Simulation summary

hexagonal WCoGe(10-10) surface (No. 189), 15.6 Å thin film | r2SCAN+rVV10 | density of states within about 0.2 eV of the Fermi level 0.435 states/eV per atom | spin polarisation near the Fermi level 9.96 % | largest spin moment on one atom 1.717 μB
L10 VIr (P4/mmm), (101) surface, 4.4 Å film | HSE06 | work function 4.8 eV
triclinic Cd4Hg2MgZnTe8 (No. 1) | vdW-DF3-opt1 | hole mass (harmonic mean over directions) 0.094 m_e | energy of mixing from Cd2HgZnTe4 and Cd2HgMgTe4 in the Cm structure 0.680 meV/atom
cubic V3W (No. 225) | PET-OMat-S (machine-learned potential) | volume 14 Å³ per atom
trigonal YHBrI (No. 164), ultrathin sheet, 3 monolayers | HISS+SOC | theoretical band gap 4.3 eV
rhombohedral Cs2K2CdP2(11-20) surface (No. 166), 5.8 Å thin film | PBEsol | electron affinity 1.5 eV
MgV4S8 (F-43m) | PBEsol+DMFT | largest lasting moment of a d shell in the paramagnet 1.033 μB | largest instantaneous moment of a d shell 1.998 μB
rhombohedral AgCu3Al3(11-20) surface (No. 160), 5.5 Å thin film | PET-MAD-S 1.6 (machine-learned potential) (remark: doubtful: the cells may differ in a second way, such as a distortion that only some of them made, so their differences needn't come from the stated change) | surface energy 1.2 J/m²
monoclinic In2Al3GaP4As2 (No. 5) | PBEsol (remark: doubtful) | mean electron mass 0.18 electron masses
Hg3ZrSe2Br6 (P21/c), (001) surface, 13.5 Å film | HSE06 | mean distance to the nearest neighbour 2.541 Å | distance between the film's outermost nuclei 11.67 Å | shortest distance between two atoms 2.446 Å
tetragonal TiRh4Al5(110) surface (No. 123), 8.3 Å thin film | r2SCAN | mean distance to the nearest neighbour 2.541 Å | distance between the film's outermost nuclei 6.449 Å | shortest distance between two atoms 2.469 Å
cubic NiBi2(110) surface (No. 205), 4.6 Å thin film | r2SCAN+rVV10 (remark: doubtful: it includes the strain energy of another functional's geometry) | surface energy 0.5 J/m²
W2Ir3Zn (P4/mmm), neutral N interstitial, 24-atom cell, from the pure elements | r2SCAN+SOC (remark: doubtful: it includes the strain energy of another functional's geometry) | defect formation energy 0.9 eV
monoclinic CoPTe(001) surface (No. 14), 11.5 Å thin film | r2SCAN | theoretical band gap 0.0 eV
Pb3CdSn2Te6 (Pm), neutral Te vacancy (next to 3 Pb and 3 Sn), 24-atom cell | r2SCAN | density of states within about 0.4 eV of the Fermi level 0.177 states/eV per atom
monoclinic Lu2Ge2O7 (No. 12) | HISS | theoretical widest gap near the Fermi level 6.753 eV | theoretical gap between filled and empty levels 6.753 eV
CaFeC, (100) film, about 12 Å thick (on the ordered crystal's own axes), with Y for the outermost Ca | v2-sregTM | theoretical band gap 0.0 eV
tetragonal LaMnSi(100) surface (No. 129), 8.0 Å thin film | PBEsol | net moment 0.3 μB per atom
cubic Ni2SiO4 (No. 227), Te on the Ni site (Te_Ni), 1 of 8 replaced | r2SCAN+rVV10 | net spin moment of the cell 14 μB | largest spin moment on one atom 1.686 μB
tetragonal BeZnS2 (No. 122), neutral S vacancy (V_S), 32-atom simulation cell, with respect to the elemental phases | MACE-MPA-0 (machine-learned potential) | defect formation energy 3.7 eV
In3SbSe2 (I4/mmm) | r2SCAN | lattice constant a 4.220 Å | lattice constant c 17.63 Å
tetragonal Y4CSn2 (No. 139), Ga on the Sn site (Ga_Sn), 1 of 10 replaced | LDA (remark: doubtful: it includes the strain energy of another functional's geometry) | substitution energy 1.1 eV
monoclinic PtSbAs(110) surface (No. 14), 8.8 Å thin film | r2SCAN+SOC | density of states within about 0.2 eV of the Fermi level 0.335 states/eV per atom
tetragonal Cs2PdHgCl6(100) surface (No. 139), 3.7 Å thin film | r2SCAN | surface energy 0.2 J/m²
AlB2-type TaB2 | HSE06 | theoretical band gap 0.0 eV [measured: band gap = 0 eV (metallic, no gap)]
trigonal Sc2Pd3Al(10-10) surface (No. 164), 7.8 Å thin film | HSEsol (remark: doubtful: it includes the strain energy of another functional's geometry) | surface energy 1.6 J/m²
V3Mo8 (C2/m) | r2SCAN+SOC | density of states within about 0.4 eV of the Fermi level 0.542 states/eV per atom
tetragonal Ba2As (No. 139), Sn on the As site (Sn_As), 1 of 10 replaced | r2SCAN | substitution energy 1.2 eV
orthorhombic ordered In0.6Ga0.4P (No. 44) | PBEsol | theoretical band gap 0.9 eV
monoclinic InAl2P3 (No. 12) | PBEsol (remark: doubtful) | mean electron mass 0.22 electron masses
LaScNiS3 (P21/m), Se substituting for S (4-fold site), 1 in 12 | r2SCAN | lattice constant a 7.782 Å | lattice constant b 3.789 Å | lattice constant c 8.369 Å | mean distance from the doped site to its 4 nearest neighbours 2.492 Å | change in volume per atom 0.843 %
rhombohedral LaY2ScIn4 (No. 166) | r2SCAN+SOC | density of states within about 0.4 eV of the Fermi level 0.642 states/eV per atom